K3AgAu3 [Cmcm] by r2SCAN → ratio of the second-greatest to the greatest of the three principal plasma energies 0.66, share of sunlight that a flat surface absorbs 52 %, plasmonic quality −ε1/ε2 at 1064 nm 0.78, reflectance at 1064 nm 56 %, contrast of the reflectance between polarisations at 1064 nm 53 points
Bi3Te2S2 [C2/m, no. 12] by r²SCAN+rVV10 → ratio of the second-greatest to the greatest of the three principal plasma energies 0.95, share of sunlight that a flat surface absorbs 54 %, transmittance of daylight through a film 200 nm thick 0.00 %, plasmonic quality −ε1/ε2 at 555 nm 0.00, reflectance at 555 nm 48 %, contrast of the reflectance between polarisations at 555 nm 15 points
Bi2Sn2MgY2Li [P-4m2, no. 115] by r²SCAN+rVV10 → ratio of the second-greatest to the greatest of the three principal plasma energies 1, share of sunlight that a flat surface absorbs 52 %, transmittance of daylight through a film 10 nm thick 31 %, plasmonic quality −ε1/ε2 at 1550 nm 0.81, reflectance at 1550 nm 69 %, contrast of the reflectance between polarisations at 1550 nm 40 points
KSrLaTe7 (potassium strontium lanthanum telluride) [Cmcm, no. 63] by r2SCAN → ratio of the second-greatest to the greatest of the three principal plasma energies 0.99, share of sunlight that a flat surface absorbs 36 %, plasmonic quality −ε1/ε2 at 1064 nm 5.59, reflectance at 1064 nm 70 %, contrast of the reflectance between polarisations at 1064 nm 76 points